[DFT (PBE)] ordered TiS0.5Se1.5, nanosheet, in the unit cell of Sn2SSe3: average distance from each atom to its closest neighbor = 2.485 Å, out-of-plane distance between the outermost atoms = 2.883 Å, average nearest-neighbor distance at the 6-coordinate Ti site = 2.606 Å
[DFT (r2SCAN)] NbTaAlYO8 (P2), in the unit cell of YScTaNbO8: average distance from each atom to its closest neighbor = 1.974 Å, average nearest-neighbor distance at the 6-coordinate Al site = 2.026 Å
[DFT (PBE)] BaCaCd2O4 (P4/mmm), on the lattice of SrCaCd2O4: average distance from each atom to its closest neighbor = 2.317 Å, average nearest-neighbor distance at the 8-coordinate Ba site = 2.823 Å
[DFT (PBEsol)] SiPt (I-4m2), in the unit cell of SiSn: average distance from each atom to its closest neighbor = 2.755 Å, average nearest-neighbor distance at the 6-coordinate Pt site = 2.834 Å
[DFT (PBE)] Hf2Zr3O10 (R-3m), +3% biaxial strain in the (11-20) plane, other dimensions held: average distance from each atom to its closest neighbor = 2.234 Å, smallest first-neighbour distance of oxygen = 2.227 Å, longest O–X distance (X = first-shell neighbor) = 2.305 Å
[DFT (PBEsol)] rock-salt ZrN (Fm-3m) (remark: doubtful): average distance from each atom to its closest neighbor = 2.277 Å, average nearest-neighbor distance at the 6-coordinate Zr site = 2.277 Å
[DFT (PBE)] L12 InLa3, biaxially strained by +2% in the (110) plane, cell otherwise fixed: average distance from each atom to its closest neighbor = 3.590 Å, smallest first-neighbour distance of lanthanum = 3.590 Å, longest La–X distance (X = first-shell neighbor) = 3.662 Å
[DFT (PBE)] Ge3SSeTe (P3m1), biaxially strained by -2.25% in the (11-20) plane, cell otherwise fixed: average distance from each atom to its closest neighbor = 2.664 Å, smallest first-neighbour distance of selenium = 2.653 Å
[DFT (PBE)] Mo2W5 (C2/m), biaxially strained by -2.4% in the (010) plane, cell otherwise fixed: average distance from each atom to its closest neighbor = 2.684 Å, smallest first-neighbour distance of molybdenum = 2.681 Å, longest Mo–X distance (X = first-shell neighbor) = 2.729 Å
[DFT (r2SCAN)] LaPd2Ge2 (I4/mmm), +4.5% shear strain between [100] and [001]: average distance from each atom to its closest neighbor = 2.663 Å, smallest first-neighbour distance of lanthanum = 3.245 Å, longest La–X distance (X = first-shell neighbor) = 3.456 Å
[DFT (PBE)] Sn2CdMgO6 (R3), [11-20], [0001] shear strain component = +5.4%: average distance from each atom to its closest neighbor = 2.086 Å, smallest first-neighbour distance of tin = 2.060 Å, longest Sn–X distance (X = first-shell neighbor) = 2.169 Å
[DFT (PBE)] Al10AgCuNb2Ta2 (I4/mmm), biaxially strained by +3% in the (001) plane, cell otherwise fixed: average distance from each atom to its closest neighbor = 2.806 Å, smallest first-neighbour distance of niobium = 2.823 Å, longest Nb–X distance (X = first-shell neighbor) = 3.014 Å
[rev-vdW-DF2] Cu3GeO4 (C2/m), in the unit cell of Sn3GeO4: average distance from each atom to its closest neighbor = 1.949 Å, average nearest-neighbor distance at the 4-coordinate Cu site = 1.939 Å
[DFT (r2SCAN)] Ti3O5 (C2/m), biaxially strained by +1% in the (100) plane, cell otherwise fixed: average distance from each atom to its closest neighbor = 1.956 Å, smallest first-neighbour distance of oxygen = 1.892 Å, longest O–X distance (X = first-shell neighbor) = 2.180 Å
[DFT (PBEsol)] BN, nanosheet, ε_biax = +3% in plane: average distance from each atom to its closest neighbor = 1.489 Å, out-of-plane distance between the outermost atoms = 0.000 Å, smallest first-neighbour distance of boron = 1.489 Å, longest B–X distance (X = first-shell neighbor) = 1.489 Å
[DFT (r2SCAN)] ZrTiV4Si12 (P2), +2.25% shear strain between [100] and [010]: average distance from each atom to its closest neighbor = 2.492 Å, smallest first-neighbour distance of vanadium = 2.462 Å, longest V–X distance (X = first-shell neighbor) = 2.771 Å
[DFT (PBE)] TiZrHf2O8 (P-42m), uniaxial strain ∥ [100]: +1.6%, transverse dimensions constant: average distance from each atom to its closest neighbor = 2.007 Å, smallest first-neighbour distance of zirconium = 2.114 Å, longest Zr–X distance (X = first-shell neighbor) = 2.370 Å
[DFT (PBEsol)] 1T-VTe2 (P-3m1), on the lattice of PtTe2: average distance from each atom to its closest neighbor = 2.698 Å, average nearest-neighbor distance at the 6-coordinate V site = 2.698 Å
[DFT (PBEsol)] B1 InN, in the unit cell of ScN: average distance from each atom to its closest neighbor = 2.232 Å, average nearest-neighbor distance at the 6-coordinate In site = 2.232 Å
[PBE+D3(BJ)] ZrSnSSe3 (P3m1), in the unit cell of SnGeSSe3: average distance from each atom to its closest neighbor = 2.638 Å, average nearest-neighbor distance at the 6-coordinate Zr site = 2.618 Å
[DFT (PBEsol)] PtCu3Al4 (P4/mmm), +3% biaxial strain in the (001) plane, other dimensions held: average distance from each atom to its closest neighbor = 2.645 Å, smallest first-neighbour distance of platinum = 2.673 Å, longest Pt–X distance (X = first-shell neighbor) = 3.185 Å
[DFT (PBE)] ordered Mg0.5Zn0.5O (Pmn21), biaxially strained by +1.6% in the (001) plane, cell otherwise fixed: average distance from each atom to its closest neighbor = 2.014 Å, smallest first-neighbour distance of magnesium = 2.010 Å, longest Mg–X distance (X = first-shell neighbor) = 2.014 Å
[DFT (PBEsol)] 9R Li (R-3m), +2% uniaxial strain along [0001], other dimensions held: average distance from each atom to its closest neighbor = 3.037 Å, smallest first-neighbour distance of lithium = 3.037 Å, longest Li–X distance (X = first-shell neighbor) = 3.105 Å
[DFT (PBEsol)] HfTe5, nanosheet: average distance from each atom to its closest neighbor = 2.879 Å, out-of-plane distance between the outermost atoms = 5.108 Å, lattice parameter a = 3.952 Å, unit cell dimension b = 13.65 Å, average nearest-neighbor distance at the 8-coordinate Hf site = 2.930 Å
[DFT (PBEsol)] Ni2Hf3Si3 (Cmcm), biaxially strained by -3% in the (001) plane, cell otherwise fixed: average distance from each atom to its closest neighbor = 2.388 Å, smallest first-neighbour distance of nickel = 2.204 Å, longest Ni–X distance (X = first-shell neighbor) = 2.327 Å
[DFT (PBEsol)] PbK4I6 (Pbam), uniaxial strain ∥ [001]: +3%, transverse dimensions constant: average distance from each atom to its closest neighbor = 3.364 Å, smallest first-neighbour distance of lead = 3.217 Å, longest Pb–X distance (X = first-shell neighbor) = 3.229 Å
[rev-vdW-DF2] GaGe2InTe5 (P3m1), in the unit cell of ScGe2InTe5: average distance from each atom to its closest neighbor = 2.895 Å, average nearest-neighbor distance at the 6-coordinate Ga site = 2.964 Å
[rev-vdW-DF2] GeSb2Se4, sheet, -1% biaxial strain in its plane: average distance from each atom to its closest neighbor = 2.775 Å, out-of-plane distance between the outermost atoms = 10.65 Å, smallest first-neighbour distance of selenium = 2.625 Å, longest Se–X distance (X = first-shell neighbor) = 2.995 Å
[DFT (PBE)] Cu3TeS3Cl (R3m), biaxially strained by -2.4% in the (10-10) plane, cell otherwise fixed: average distance from each atom to its closest neighbor = 2.303 Å, smallest first-neighbour distance of chlorine = 2.446 Å, longest Cl–X distance (X = first-shell neighbor) = 2.455 Å
[DFT (PBE)] NbLi2SbO6 (R3), in the unit cell of Li2NbBiO6: average distance from each atom to its closest neighbor = 2.019 Å, average nearest-neighbor distance at the 6-coordinate Sb site = 2.039 Å
[DFT (PBEsol)] NiPdCoFe (Pmmm), [001], [100] shear strain component = +1.2%: average distance from each atom to its closest neighbor = 2.525 Å, smallest first-neighbour distance of nickel = 2.525 Å, longest Ni–X distance (X = first-shell neighbor) = 2.580 Å
[DFT (PBEsol)] PtPdNi2Ge4 (Pm), +2.4% biaxial strain in the (001) plane, other dimensions held: average distance from each atom to its closest neighbor = 2.422 Å, smallest first-neighbour distance of germanium = 2.394 Å, longest Ge–X distance (X = first-shell neighbor) = 3.006 Å